Computed values

Pnma YCuS2 (100) covered by Fm-3m TiC (100); r²SCAN+rVV10 (remark: this method failed a lab check: work of separation); work of separation (WoS): 0.612 J/m^2
Pnma SrCaSi (001) covered by P6_3/mmc Co (10-10); r²SCAN+rVV10 (remark: this method failed a lab check: work of separation); work of separation (WoS): 2.12 J/m^2
C2/m CuAl (001) covered by P6_3/mmc Sr (0001); r²SCAN+rVV10; work of separation (WoS): 2.17 J/m^2; shortest interatomic distance across the interface: 2.93 Å; work function difference (film minus the substrate): -1.51 eV
Fm-3m Cu (110) covered by C2/m Ta2Te3 (20-1), coincidence cell 4; r²SCAN+rVV10; work of separation (WoS): 1.14 J/m^2; shortest interatomic distance across the interface: 2.41 Å; work function difference (film minus the substrate): 0.183 eV
P4_2/mnm MgF2 (101) covered by P2_1/c XeF4 (100); r²SCAN+rVV10; work of separation (WoS): 0.595 J/m^2; shortest interatomic distance across the interface: 2.07 Å; interface dipole potential: -0.206 eV
F-43m SiC (110) covered by Pca2_1 ZrO2 (110); r²SCAN+rVV10; work of separation (WoS): 2.56 J/m^2; shortest interatomic distance across the interface: 1.68 Å; interface dipole potential: -1.80 eV
Pm-3m LaSn3(111) on P63/mmc Pr(0001); r²SCAN+rVV10; work of separation (WoS): 1.86 J/m^2; shortest interatomic distance across the interface: 3.13 Å; work function difference (film minus the substrate): 0.380 eV
Pm-3m Pd3Sn (111) covered by I4/mmm NbPd3 (112); r²SCAN+rVV10; work of separation (WoS): 3.71 J/m^2; shortest interatomic distance across the interface: 2.73 Å; work function difference (film minus the substrate): 0.163 eV
Fm-3m GeTe (110) covered by P4/nmm Ba2OTe (001); r²SCAN+rVV10; work of separation (WoS): 0.369 J/m^2; shortest interatomic distance across the interface: 2.86 Å; interface dipole potential: -0.930 eV
P6_3/mcm Hf5Si3 (10-10) covered by P4/mmm MnIr (112); r²SCAN+rVV10; work of separation (WoS): 4.91 J/m^2; shortest interatomic distance across the interface: 2.34 Å; work function difference (film minus the substrate): 0.480 eV
I4/mmm NbPd3(001) on Pnma CoB(210); r²SCAN+rVV10; work of separation (WoS): 4.98 J/m^2; shortest interatomic distance across the interface: 2.07 Å; work function difference (film minus the substrate): -0.582 eV
I41/amd Sn(110) on Pnma Ir2Si(100), fit 2; r²SCAN+rVV10; work of separation (WoS): 3.08 J/m^2; shortest interatomic distance across the interface: 2.61 Å; work function difference (film minus the substrate): -0.376 eV
Fm-3m CaO(100) on I-42d CuAlTe2(110); r²SCAN+rVV10; work of separation (WoS): 0.545 J/m^2; shortest interatomic distance across the interface: 1.74 Å; interface dipole potential: -1.68 eV
I4/mmm Mn3Ga (001) covered by Pnma SrRuO3 (010); r²SCAN+rVV10; work of separation (WoS): 4.59 J/m^2; shortest interatomic distance across the interface: 1.82 Å; work function difference (film minus the substrate): 0.414 eV
Fm-3m ThO2 (111) covered by Pm-3m ScAl3 (111), coincidence cell 2; r²SCAN+rVV10 (remark: this method failed a lab check: work of separation); work of separation (WoS): 0.980 J/m^2
R-3m NaInSe2(10-14) on P63/mmc MoSe2(0001); r²SCAN+rVV10; work of separation (WoS): 0.312 J/m^2; shortest interatomic distance across the interface: 3.51 Å; interface dipole potential: -0.0320 eV
P6_3/mmc Tl (10-10) covered by Pnma NiGe (001); r²SCAN+rVV10; work of separation (WoS): 1.56 J/m^2; shortest interatomic distance across the interface: 2.69 Å; work function difference (film minus the substrate): 0.873 eV
P2_1/m ZrSe3 (001) covered by Fd-3m Ge (100); r²SCAN+rVV10; work of separation (WoS): 0.582 J/m^2; shortest interatomic distance across the interface: 2.45 Å; interface dipole potential: -0.329 eV
Zr (0001) on top of Ta2C (0001); r²SCAN+rVV10; interfacial cleavage energy: 4.48 J/m^2; Wad (capped at 2γ_metal): 3.90 J/m^2; contact angle: 0 deg; interlayer distance at the interface: 2.57 Å
I4/mmm Ca4P2O (001) covered by P4_2/nmc HgI2 (001); r²SCAN+rVV10; work of separation (WoS): 0.617 J/m^2; shortest interatomic distance across the interface: 3.23 Å; interface dipole potential: 1.56 eV
Fm-3m Cu (110) covered by P4/nmm HfSiS (001), coincidence cell 3; r²SCAN+rVV10; work of separation (WoS): 1.35 J/m^2; shortest interatomic distance across the interface: 2.30 Å; work function difference (film minus the substrate): 0.235 eV
Pn-3m Cu2O (110) covered by Ama2 Sr2GeSe4 (010); r²SCAN+rVV10; work of separation (WoS): 1.13 J/m^2; shortest interatomic distance across the interface: 2.25 Å; interface dipole potential: -1.38 eV
Pbcn CaNb2O6 (100) covered by P6_3mc InN (10-10); r²SCAN+rVV10; work of separation (WoS): 1.36 J/m^2; shortest interatomic distance across the interface: 2.25 Å; interface dipole potential: 3.10 eV
Fm-3m Rb2O (111) covered by R-3m Ba3V2O8 (0001); r²SCAN+rVV10; work of separation (WoS): 0.628 J/m^2; shortest interatomic distance across the interface: 2.54 Å; interface dipole potential: 1.32 eV